Compound, Space group, Case, Method, Remark, Result, lab value
Ni2Na3SbO6, "C2/m, monoclinic", -, r2SCAN+U, -, "highest vibration at Γ, without the longitudinal shift 622 cm⁻¹", -
manganese aluminum silicide (MnAlSi), "P4/mmm, tetragonal", -, "r2SCAN+rVV10, without spin-orbit coupling, over all directions", -, electron effective mass 1.31 m_e, -
Lu2Ge2O7, "Fdd2, orthorhombic", -, r2SCANh, -, "electronic permittivity 3.27; lowest optical vibration at Γ -27 cm⁻¹; highest vibration at Γ, with the longitudinal shift 991 cm⁻¹", -
intermetallic RbAuZn, "P-3m1, trigonal", (10-12) facet, r²SCAN, perhaps lowered by a distortion, surface energy 0.4 J/m2, -
YSc3, Cmcm, -, r²SCAN, -, "spin polarisation of the current, negative for the minority spin 0.00 %; lowest plasma frequency of any direction 0.62 eV; highest plasma frequency of any direction 2.07 eV; resistivity times mean free path 50.6 10⁻¹⁶ Ω m²; resistivity times mean free path, along the best axis 26.9 10⁻¹⁶ Ω m²; resistivity times mean free path, along the worst axis 209.9 10⁻¹⁶ Ω m²", -
praseodymium rhenium osmium silicide (PrReOsSi2), "I-4m2, tetragonal", -, r²SCAN, 4f moments left out; the magnetic order is undecided, magnetic moment 0.1 μB/atom, -
calcium titanium oxide (Ca2TiO4), "Fd-3m, cubic", -, r2SCAN+U, -, density 3.39 g/cm³; energy above competing phases 87 meV/atom, -
TiV3O, P4/nmm, compare: mixture, PBEsol against the same mixture relaxed again, -, energy in PBEsol above the mixture of its competing phases 4 meV per atom, -
ZnIr2Os2Ti2Si, "R-3m, rhombohedral", element: Zn, "r2SCAN, harmonic", -, root-mean-square displacement of Zn along one axis at 298 K by r2SCAN 0.064 Å, -
sodium calcium nitride (Na5Ca2N), "R-3m, rhombohedral", -, r²SCAN, -, volume 32 Å³/atom, -
GaP3N6, P1, -, Slack's formula on r2SCAN's elastic constants, -, lattice thermal conductivity at 300 K by Slack's formula 35.6 W/(m K), -
PbU2O2, I4/mmm, -, "r2SCAN, with independent particles", -, film's extinction coefficient k at 365 nm 1.53; film's refractive index n at 365 nm 2.03, -
tantalum nickel selenide (Ta2NiSe6), "P-3m1, trigonal", -, r2SCAN+rVV10, the magnetic order is undecided, largest atomic moment 0.35 μB; magnetisation 0.08 T; size of the spin polarisation at Fermi level 41 %; lead of parallel spins over the best other order 1 meV per magnetic atom, -
intermetallic Li4Ga2Al, "R-3m, rhombohedral", (01-12) facet, r²SCAN, -, work function 3.1 eV, -
strontium osmium molybdenum oxide (Sr2OsMoO6), "P2_1/c, monoclinic", -, r2SCAN+U, -, shear modulus 77 GPa; Young's modulus 201 GPa, -
Ti3SnO7, P21/m, -, "Meep, on r2SCAN with the gap of HSE06", -, efficiency of a flat lens's zone at 633 nm 59 %, -
intermetallic Ni3InGa2, "P4/mmm, tetragonal", -, GGA-PBEsol, -, density 9.23 g/cm³; states at Fermi level 0.39 per eV per atom, -
GaInMgTe2Se2, "C2, monoclinic", "wavelength: 430, thickness: 400, diameter: 20, bias: 0.8, gap: HSE06, bands: semilocal", "HSE06, with r2SCAN's spin-orbit correction", -, calculated band gap in the photodiode 1.85 eV, -
intermetallic Ba8Pt3Cu, "R-3m, rhombohedral", -, optB86b-vdW, -, density 5.56 g/cm³; energy above competing phases 21 meV/atom; states at Fermi level 0.73 per eV per atom, -
AlMgSbTe, "Pmn2_1, orthorhombic", "wavelength: 355, thickness: 2000, diameter: 80, bias: 5, gap: HSE06, bands: semilocal", "a photodiode's simulation (drift-diffusion, with HSE06's gap and AMSET on r2SCAN's bands)", -, photodiode bandwidth 7.70 GHz; quantum efficiency at 355 nm 100 %; bandwidth-efficiency product 7.70 GHz; saturation current density 432.4 A/cm², -
Y3Cu2AuTe6, P31m, temperature: 300, Boltzmann equation in r2SCAN, -, "mean lattice thermal conductivity at 300 K by the Boltzmann equation in r2SCAN 1.01 W/(m K); lattice thermal conductivity in its worst direction at 300 K by the Boltzmann equation in r2SCAN 0.88 W/(m K); ratio of the best direction's lattice thermal conductivity to the worst's at 300 K by the Boltzmann equation in r2SCAN 1.22; mean width of the phonons, as a share of their frequency, at 300 K by the Boltzmann equation in r2SCAN 4.20 %; share of the lattice thermal conductivity that is tunnelling between modes at 300 K by the Boltzmann equation in r2SCAN 16.41 %", -
lithium calcium nitride (LiCa2N8), "P4/mmm, tetragonal", -, r²SCAN, -, formation energy -0.4 eV/atom, -
titanium molybdenum nitride (TiMo3N), "P4/nmm, tetragonal", -, r²SCAN, -, bulk modulus 263 GPa, -
lead copper scandium telluride (PbCuScTe3), "Cmcm, orthorhombic", -, HSE06, -, calculated band gap 0.7 eV, -
AlBe2MgAgTe5, "P1, triclinic", -, DD-RSH-CAM with spin-orbit coupling, -, calculated excess of the least direct gap over the band gap by DD-RSH-CAM 0.31 eV, -
CsCuO, Cmce, temperature: 300, Boltzmann equation in the hybrid HSE06, -, "mean width of the phonons, as a share of their frequency, at 300 K by the Boltzmann equation in HSE06 8.92 %", -
magnesium nickel germanide (Mg2Ni9Ge7), "P-3m1, trigonal", -, GGA-PBEsol, -, density 7.14 g/cm³; energy above competing phases 55 meV/atom; states at Fermi level 0.50 per eV per atom, -
Mg18LuLiSe16S4, "P3m1, trigonal", (0001) facet, r²SCAN, -, surface energy 0.2 J/m2, -
PtGeTe, "P2_13, cubic", (1 0 0) facet, r2SCAN+rVV10, -, work function 4.8 eV, -
intermetallic K4ZnBi2, "R-3m, rhombohedral", "temperature: 600, bands: hse06, carriers: holes, doping: 19", "strained cells' levels (r2SCAN, without spin-orbit coupling)", -, holes' deformation potential 1.1 eV, -
wurtzite ZnO, P63mc, temperature: 300, HSE06, -, lattice thermal conductivity in its best direction at 300 K by the Boltzmann equation in HSE06 58.83 W/(m K); mean lattice thermal conductivity with one isotope of each element at 300 K by the Boltzmann equation in HSE06 63.03 W/(m K); share of the heat-carrying phonons' scattering that is by four-phonon collisions at 300 K by the Boltzmann equation in HSE06 11.8 %; free path beyond which half of the heat is carried at 300 K by the Boltzmann equation in HSE06 191.0 nm; lattice thermal conductivity along a at 300 K by the Boltzmann equation in HSE06 55.79 W/(m K); lattice thermal conductivity along b at 300 K by the Boltzmann equation in HSE06 55.79 W/(m K), "thermal conductivity 60 W/(m K) (wurtzite, in the basal plane)"
intermetallic CsAu, "Fm-3m, cubic", (1 0 0) facet, r²SCAN, -, surface energy 0.1 J/m2, -